{"compound": "(NH2 + H)/Si(100)-(2×1) (1 NH2 and 1 H per dimer, all NH2 on the same side of the row)", "system": "tricarbonyl(2,3-dimethylbutadiene)ruthenium adsorbed, 1.18 nm² supercell", "method": "rev-vdW-DF2//r2SCAN+rVV10", "remark": "not checked against measurements", "molecular ΔE_ads (negative for binding) [eV]": -0.56}
{"compound": "wurtzite CoO(0001) with 5.7 bridging OH per nm² (a model of cobalt's native oxide), carrying the product of Ru(tmm)(CO)3 → C7H5O3Ru* + H* (by C-H scission, and then H2O leaves to the gas, taking the surface's OH with it)", "system": "H2 adsorbed, 1.40 nm² supercell", "method": "r2SCAN+rVV10", "remark": "not checked against measurements; the precursor's own reaction is doubtful", "molecular ΔE_ads (negative for binding) [eV]": -0.29}
{"compound": "bare ruthenium(0001)", "system": "reaction Si(OH)(OtBu)3 → C12H27O4Si* + H* (by O-H scission; Si(OH)(OtBu)3 = tris(tert-butoxy)(hydroxy)silane) at a full inhibitor layer of butanethiol (bound by BuSH → C4H9S* + ½ H2; 5.7 per nm²), 1.57 nm² supercell, gas pressure 10 Pa", "method": "transition-state theory on optB88-vdW//r2SCAN+rVV10", "remark": "not checked against measurements; a surface atom is drawn up, over an unknown barrier; from a constrained structure, not a true saddle; the final products' energy is unknown; with estimated vibrations", "common logarithm of the net per-site reaction rate in s⁻¹ at 150 °C, competition from other reactions ignored": -73.7, "common logarithm of the net per-site reaction rate in s⁻¹ at 250 °C, competition from other reactions ignored": -60.1, "common logarithm of the net per-site reaction rate in s⁻¹ at 350 °C, competition from other reactions ignored": -50.8}
{"compound": "methylated amorphous SiO2 (a model of SiOCH), with 2.8 Si-CH3 and 1.4 OH per nm², carrying the product of O-H* + MoCp2H2 → O-MoH2(C5H5)* + CpH", "system": "reaction MoH2(C5H5)* + H2 → MoH3* + CpH, 1.45 nm² cell, gas at 10 Pa", "method": "transition-state theory on HSE06-D3(BJ)//r2SCAN+rVV10", "remark": "not checked against measurements; a higher saddle may lie on the way; an unconfirmed saddle; one patch of a glass that a learned potential made; the slab may have a lower form", "common logarithm of the net per-site reaction rate in s⁻¹ at 150 °C, competition from other reactions ignored": -25.8, "common logarithm of the net per-site reaction rate in s⁻¹ at 250 °C, competition from other reactions ignored": -19.3, "common logarithm of the net per-site reaction rate in s⁻¹ at 350 °C, competition from other reactions ignored": -14.9, "common logarithm of the net per-site reaction rate in s⁻¹ at 450 °C, competition from other reactions ignored": -11.7}
{"compound": "TiN (100), bare", "system": "tris(methylcyclopentadienyl)yttrium adsorbed on a full inhibitor layer of aniline (bound by aniline → C6H6N* + ½ H2; 4.5 per nm²), 1.78 nm² supercell", "method": "optB88-vdW//r2SCAN+rVV10", "remark": "not checked against measurements", "molecular ΔE_ads (negative for binding) [eV]": -0.76}
{"compound": "amorphous Si3N4 with 4.3 NH2 and 4.3 NH per nm²", "system": "tricarbonyl(trimethylenemethane)ruthenium adsorbed on a full inhibitor layer of pivalic acid (bound by tBuCOOH + NH2* → C5H9O2* + NH3; 3.4 per nm²), 1.16 nm² cell", "method": "r2SCAN+rVV10", "remark": "one patch of a glass that a learned potential made; the slab has a lower form", "shortest distance from the molecule's O to an inhibitor's H [Å]": 2.61, "height of the precursor's Ru relative to the undisturbed layer's topmost non-H atom [Å]": 2.5}
{"compound": "bare tungsten(110)", "system": "reaction MoF6 → MoF5* + F* at a full inhibitor layer of aniline (bound by aniline → C6H6N* + ½ H2; 2.7 per nm²), less one molecule per cell,, 1.48 nm² supercell", "method": "r2SCAN+rVV10", "remark": "not checked against measurements", "reaction energy from the separated reactants to the adsorbed products [eV]": -4.87}
{"compound": "bare molybdenum(110)", "system": "reaction C3H9Si* → CH3* + C2H6Si* at a full inhibitor layer of (diethylamino)trimethylsilane (bound by SiMe3(NEt2) → C4H10N* + SiC3H9*; 1.3 per nm²), 1.54 nm² supercell", "method": "transition-state theory on rev-vdW-DF2//r2SCAN+rVV10", "remark": "r2SCAN+rVV10 missed its lab check on layers' densities and losses; faster ways of decomposing weren't searched; the product can fall back, so it assumes a further step that takes 1 s; the products may lie far above their lowest places; with estimated vibrations", "common logarithm of the net per-site reaction rate in s⁻¹ at 150 °C, competition from other reactions ignored": -0.2, "common logarithm of the net per-site reaction rate in s⁻¹ at 250 °C, competition from other reactions ignored": -0.2, "common logarithm of the net per-site reaction rate in s⁻¹ at 350 °C, competition from other reactions ignored": -0.2, "common logarithm of the net per-site reaction rate in s⁻¹ at 450 °C, competition from other reactions ignored": -0.3}
{"compound": "bare copper(111)", "system": "reaction Ru(EtCp)2 → Ru(EtCp)* + EtCp* (Ru(EtCp)2 = bis(ethylcyclopentadienyl)ruthenium) at a full inhibitor layer of 1,3-diisopropylimidazol-2-ylidene (bound by IiPr → IiPr*; 1.3 per nm²), 1.48 nm² supercell, gas pressure 10 Pa", "method": "transition-state theory on rev-vdW-DF2//r2SCAN+rVV10", "remark": "not checked against measurements; with estimated vibrations", "log10(k/s⁻¹) from the adsorbed state at 250 °C": -14.9}
{"compound": "a-HfO2 with a surface OH coverage of 6.7 per nm²", "system": "reaction O-H* + Hf(OiPr)4 → O-Hf(OiPr)3* + iPrOH (Hf(OiPr)4 = tetraisopropoxohafnium), 2.39 nm² supercell, gas pressure 10 Pa", "method": "transition-state theory on r2SCAN+rVV10", "remark": "not checked against measurements; one patch of a glass that a learned potential made", "−kB d ln k_des/d(1/T) of the gaseous product at 250 °C [eV]": 0.76, "log10 of the frequency factor for desorption of the gaseous product in s⁻¹ at 250 °C": 17.4, "base-10 logarithm of the product desorption rate constant in s⁻¹ at 250 °C": 10.1}
{"compound": "a-MoO3 surface (4.1 OH nm⁻²) representing the native oxide of molybdenum", "system": "H2 adsorbed on a full inhibitor layer of butanethiol (bound by BuSH + OH* → C4H9S* + H2O; 4.1 per nm²), 1.46 nm² supercell", "method": "HSE06-D3(BJ)//r2SCAN+rVV10", "remark": "r2SCAN+rVV10 missed its lab check on layers' densities and losses; one patch of a glass that a learned potential made", "molecular ΔE_ads (negative for binding) [eV]": -0.07}
{"compound": "amorphous WO3 with 4.1 × 10¹⁴ OH/cm² (model of W native oxide)", "system": "reaction Mo(PhEt)2 → C16H19Mo* + H* (by C-H scission; Mo(PhEt)2 = bis(ethylbenzene)molybdenum), 1.46 nm² supercell, gas pressure 10 Pa", "method": "transition-state theory on HSE06-D3(BJ)//r2SCAN+rVV10", "remark": "r2SCAN+rVV10 missed its lab check on sticking probabilities; a by-product's leaving isn't counted; a lower path may exist; a structure isn't fully relaxed; an electron probably moves on adsorption; an upper limit; its electronic state is in doubt; one patch of a glass that a learned potential made; the adsorbed molecule is an ion; with estimated vibrations", "common logarithm of the net per-site reaction rate in s⁻¹ at 150 °C, competition from other reactions ignored": -35.0, "common logarithm of the net per-site reaction rate in s⁻¹ at 250 °C, competition from other reactions ignored": -27.2, "common logarithm of the net per-site reaction rate in s⁻¹ at 350 °C, competition from other reactions ignored": -23.3, "common logarithm of the net per-site reaction rate in s⁻¹ at 450 °C, competition from other reactions ignored": -20.5}